{"compound": "amorphous SiBCN with 8% H (modelled as Si28B24N54C8H10)", "system": "reaction Si-C + NH3 → Si-NH2 + H-C of one molecule with one Si-C bond, at one 1.81 Å bond picked as typical, with the attacked Si bonded to 2 N and 2 C, and the leaving C to 2 B and 2 Si at angles of 81°, 104° and 132° to the bond, in the product", "method": "r²SCAN+rVV10", "remark": "the glass is a bond-switching model; other bonds change too; the attacked bond doesn't fully break", "Bader charge of the attacked Si [e]": 2.97, "Bader charge of the leaving C [e]": -2.27, "Bader charge of the molecule's N [e]": -1.50, "Bader charge of the transferred H [e]": 0.11}
{"compound": "amorphous Si₄₄N₆₂H₂₆ (a model of SiN:H at 20 at.% H concentration)", "system": "reaction Si-H + CH3OH → Si-OCH3 + H2 of one molecule with one Si-H bond, at one 1.49 Å bond picked for a low product, with the attacked Si bonded to 1 H and 3 N, and the leaving H to 1 Si, with the molecule beside it, before it reacts", "method": "r²SCAN+rVV10", "remark": "the glass is a bond-switching model", "Bader charge of the attacked Si [e]": 2.98, "Bader charge of the leaving H [e]": -0.67, "Bader charge of the molecule's O [e]": -1.16, "Bader charge of the transferred H [e]": 0.60}
{"compound": "fluorosilicate glass (SiOF) with 7% F (modelled as Si36F8O68)", "system": "reaction Si-F + HCl → Si-Cl + HF of one molecule with one Si-F bond, at one 1.58 Å bond picked for a low transition state, with the attacked Si bonded to F at 1.58, O at 1.60, O at 1.61 and O at 1.61 Å, and the leaving F to 1 Si, before the molecule comes", "method": "r²SCAN+rVV10", "remark": "the glass is a bond-switching model", "Bader charge of the attacked Si [e]": 3.28, "Bader charge of the leaving F [e]": -0.85}
{"compound": "hydrogenated amorphous silicon carbonitride (SiCN:H) with 21% H (modelled as Si46N32C26H28)", "system": "reaction Si-H + H2O → Si-OH + H2 of one molecule with one Si-H bond, at one 1.49 Å bond picked as typical, with the attacked Si bonded to 1 H, 1 N and 2 C, and the leaving H to 1 Si, with the molecule beside it, before it reacts", "method": "r²SCAN+rVV10", "remark": "the glass is a bond-switching model; other bonds change too", "Bader charge of the attacked Si [e]": 2.84, "Bader charge of the leaving H [e]": -0.68, "Bader charge of the molecule's O [e]": -1.30, "Bader charge of the transferred H [e]": 0.63}
{"compound": "amorphous SiO2 with one OH group to six Si (modelled as Si36O75H6)", "system": "reaction Si-O + HCl → Si-Cl + H-O of one molecule with one Si-O bond, at one 1.61 Å bond picked for a low product, with the attacked Si bonded to 4 O, and the leaving O to 2 Si at an angle of 141° to the bond, at the transition state", "method": "r²SCAN+rVV10", "remark": "the glass is a bond-switching model", "Bader charge of the attacked Si [e]": 3.22, "Bader charge of the leaving O [e]": -1.56, "Bader charge of the molecule's Cl [e]": -0.69, "Bader charge of the transferred H [e]": 0.65}
{"compound": "hydrogenated amorphous silicon carbonitride (SiCN:H) with 39% H (modelled as Si36N22C28H54)", "system": "reaction Si-N + NH3 → Si-NH2 + H-N of one molecule with one Si-N bond, at one 1.77 Å bond picked for a low transition state, with the attacked Si bonded to 2 N and 2 C, and the leaving N to 1 H and 2 Si at angles of 116° and 118° to the bond, at the transition state", "method": "r²SCAN+rVV10", "remark": "the glass is a bond-switching model", "Bader charge of the attacked Si [e]": 2.90, "Bader charge of the leaving N [e]": -1.79, "Bader charge of the molecule's N [e]": -1.46, "Bader charge of the transferred H [e]": 0.51}
{"compound": "amorphous Si₄₀O₇₀ (SiOₓ, x = 1.75)", "system": "reaction Si-O + HF → Si-F + H-O of one molecule with one Si-O bond, product of attack on a representative 1.62 Å Si–O bond, attacked Si initially coordinated by 4 O, leaving O by 2 Si at 125° to that bond", "method": "r²SCAN+rVV10", "remark": "the glass is a bond-switching model; the attacked bond doesn't fully break", "Bader charge of the attacked Si [e]": 3.28, "Bader charge of the leaving O [e]": -1.51, "Bader charge of the molecule's F [e]": -0.86, "Bader charge of the transferred H [e]": 0.69}
{"compound": "Si₄₀C₄₄H₆₀ model of a-SiC:H at 42 at% H", "system": "reaction Si-C + H2O → Si-OH + H-C of one molecule with one Si-C bond, at one 1.91 Å bond picked for a low product, with the attacked Si bonded to 1 H and 3 C, and the leaving C to 1 H and 3 Si at angles of 101°, 103° and 131° to the bond, with the molecule beside it, before it reacts", "method": "r²SCAN+rVV10", "remark": "the glass is a bond-switching model", "Bader charge of the attacked Si [e]": 2.71, "Bader charge of the leaving C [e]": -2.03, "Bader charge of the molecule's O [e]": -1.23, "Bader charge of the transferred H [e]": 0.60}
{"compound": "SiO₂ glass", "system": "reaction Si-O + CH3OH → Si-OCH3 + H-O of one molecule with one Si-O bond, product of attack on a representative 1.62 Å Si–O bond, attacked Si initially coordinated by 4 O, leaving O by 2 Si at 142° to that bond", "method": "r²SCAN+rVV10", "remark": "a learned potential made the glass", "Bader charge of the attacked Si [e]": 3.24, "Bader charge of the leaving O [e]": -1.48, "Bader charge of the molecule's O [e]": -1.41, "Bader charge of the transferred H [e]": 0.66}
{"compound": "Si₂N₂O glass", "system": "reaction Si-O + HCl → Si-Cl + H-O of one molecule with one Si-O bond, one representative Si–O–Si bridge (angle 126°, bond to be broken 1.64 Å), attacked Si linked to 1 O and 3 N, leaving O to 2 Si, molecule alongside but not yet reacted", "method": "r²SCAN+rVV10", "remark": "a learned potential made the glass", "Bader charge of the attacked Si [e]": 3.11, "Bader charge of the leaving O [e]": -1.62, "Bader charge of the molecule's Cl [e]": -0.43, "Bader charge of the transferred H [e]": 0.41}
{"compound": "organosilicate glass (SiCOH) with two methyl groups to three Si (modelled as Si27C18O45H54)", "system": "reaction Si-CH3 + H2S → Si-SH + CH4 of one molecule with one Si-CH3 bond, at one 1.84 Å bond picked for a low transition state, with the attacked Si bonded to 3 O and 1 C, and the leaving C to 3 H and 1 Si at angles of 109°, 112° and 112° to the bond, at the transition state", "method": "r²SCAN+rVV10", "remark": "the glass is a bond-switching model", "Bader charge of the attacked Si [e]": 3.15, "Bader charge of the leaving C [e]": -0.54, "Bader charge of the molecule's S [e]": -0.48, "Bader charge of the transferred H [e]": 0.10}
{"compound": "organosilicate glass (SiCOH) with CH2 as a quarter of its bridges (modelled as Si32C16O48H32)", "system": "reaction Si-O + HF → Si-F + H-O of one molecule with one Si-O bond, at one 1.62 Å bond picked as typical, with the attacked Si bonded to 4 O, and the leaving O to 2 Si at an angle of 144° to the bond, at the transition state", "method": "r²SCAN+rVV10", "remark": "the glass is a bond-switching model", "Bader charge of the attacked Si [e]": 3.27, "Bader charge of the leaving O [e]": -1.56, "Bader charge of the molecule's F [e]": -0.82, "Bader charge of the transferred H [e]": 0.69}
{"compound": "amorphous HfSiO4", "system": "reaction Si-O + H2 → Si-H + H-O of one molecule with one Si-O bond, at one 1.61 Å bond picked as typical, with the attacked Si bonded to 4 O, and the leaving O to 2 Si at an angle of 136° to the bond, before the molecule comes", "method": "r²SCAN+rVV10", "remark": "a learned potential made the glass", "Bader charge of the attacked Si [e]": 3.23, "Bader charge of the leaving O [e]": -1.63}
{"compound": "phosphorus-doped oxide (PSG) with 1 P per 8 Si (Si₃₂P₄O₇₄ cell)", "system": "reaction Si-O + HCl → Si-Cl + H-O of one molecule with one Si-O bond, state: pre-reaction complex, site: one bond selected for low TS energy, length: 1.63 Å, attacked Si neighbours: 4 O, leaving O neighbours: 2 Si, bond angle at leaving O: 127°", "method": "r²SCAN+rVV10", "remark": "the glass is a bond-switching model", "Bader charge of the attacked Si [e]": 3.27, "Bader charge of the leaving O [e]": -1.62, "Bader charge of the molecule's Cl [e]": -0.36, "Bader charge of the transferred H [e]": 0.35}
{"compound": "borophosphosilicate glass with three B and two P to 14 Si (modelled as Si28B6P4O75)", "system": "reaction Si-O + HF → Si-F + H-O of one molecule with one Si-O bond, at one 1.63 Å bond picked for a low transition state, with the attacked Si bonded to 4 O, and the leaving O to 2 Si at an angle of 126° to the bond, before the molecule comes", "method": "r²SCAN+rVV10", "remark": "the glass is a bond-switching model", "Bader charge of the attacked Si [e]": 3.27, "Bader charge of the leaving O [e]": -1.62}
{"compound": "amorphous SiOCN with 11% H (modelled as Si40O40N18C10H14)", "system": "reaction Si-C + HF → Si-F + H-C of one molecule with one Si-C bond, at one 1.84 Å bond picked for a low transition state, with the attacked Si bonded to 2 O, 1 N and 1 C, and the leaving C to 4 Si at angles of 96°, 103° and 119° to the bond, with the molecule beside it, before it reacts", "method": "r²SCAN+rVV10", "remark": "the glass is a bond-switching model", "Bader charge of the attacked Si [e]": 3.12, "Bader charge of the leaving C [e]": -2.84, "Bader charge of the molecule's F [e]": -0.79, "Bader charge of the transferred H [e]": 0.76}
{"compound": "amorphous Si4O5N2", "system": "reaction Si-N + H2O → Si-OH + H-N of one molecule with one Si-N bond, at one 1.75 Å bond picked for a low transition state, with the attacked Si bonded to 2 O and 2 N, and the leaving N to 3 Si at angles of 115° and 129° to the bond, with the molecule beside it, before it reacts", "method": "r²SCAN+rVV10", "remark": "a learned potential made the glass", "Bader charge of the attacked Si [e]": 3.19, "Bader charge of the leaving N [e]": -2.30, "Bader charge of the molecule's O [e]": -1.32, "Bader charge of the transferred H [e]": 0.65}
{"compound": "MgSiO₃ glass", "system": "reaction Si-O + HF → Si-F + H-O of one molecule with one Si-O bond, at one 1.7 Å bond picked as typical, with the attacked Si bonded to 4 O, and the leaving O to 2 Si and 1 Mg at angles of 110° and 111° to the bond, with the molecule beside it, before it reacts", "method": "r²SCAN+rVV10", "remark": "a learned potential made the glass", "Bader charge of the attacked Si [e]": 3.21, "Bader charge of the leaving O [e]": -1.63, "Bader charge of the molecule's F [e]": -0.84, "Bader charge of the transferred H [e]": 0.74}
{"compound": "organosilica glass (SiCOH) with Si:CH3 = 3:1 (model composition Si₃₀C₁₀O₅₅H₃₀)", "system": "reaction Si-O + HF → Si-F + H-O of one molecule with one Si-O bond, at one 1.63 Å bond picked for a low product, with the attacked Si bonded to 3 O and 1 C, and the leaving O to 2 Si at an angle of 151° to the bond, in the product", "method": "r²SCAN+rVV10", "remark": "the glass is a bond-switching model", "Bader charge of the attacked Si [e]": 3.15, "Bader charge of the leaving O [e]": -1.47, "Bader charge of the molecule's F [e]": -0.86, "Bader charge of the transferred H [e]": 0.66}
{"compound": "silicon oxycarbide (amorphous, 9 at% C, 0 at% H, model formula Si₄₂C₁₀O₆₄)", "system": "reaction Si-C + HF → Si-F + H-C of one molecule with one Si-C bond, at one 1.89 Å bond picked as typical, with the attacked Si bonded to 2 O and 2 C, and the leaving C to 4 Si at angles of 84°, 103° and 112° to the bond, at the transition state", "method": "r²SCAN+rVV10", "remark": "the glass is a bond-switching model", "Bader charge of the attacked Si [e]": 3.05, "Bader charge of the leaving C [e]": -2.48, "Bader charge of the molecule's F [e]": -0.79, "Bader charge of the transferred H [e]": 0.42}
{"compound": "organosilicate glass (SiCOH) with CH3/Si = 1 (Si₂₂C₂₂O₃₃H₆₆ model)", "system": "reaction Si-CH3 + H2 → Si-H + CH4 of one molecule with one Si-CH3 bond, initial state with the molecule beside one typical 1.85 Å bond, which joins the target Si (neighbors: 3 O, 1 C) to the leaving C (neighbors: 3 H, 1 Si, angles to this bond 110°, 111° and 112°)", "method": "r²SCAN+rVV10", "remark": "the glass is a bond-switching model", "Bader charge of the attacked Si [e]": 3.15, "Bader charge of the leaving C [e]": -0.80, "Bader charge of the molecule's attacking H [e]": 0.02, "Bader charge of the transferred H [e]": -0.02}
{"compound": "Si₃N₄ glass", "system": "reaction Si-N + HCl → Si-Cl + H-N of one molecule with one Si-N bond, single representative site in the absence of the molecule, bond length 1.65 Å, bond angle 129° at N, nearest neighbors 4 N for the attacked Si and 2 Si for the leaving N", "method": "r²SCAN+rVV10", "remark": "a learned potential made the glass", "Bader charge of the attacked Si [e]": 3.11, "Bader charge of the leaving N [e]": -2.23}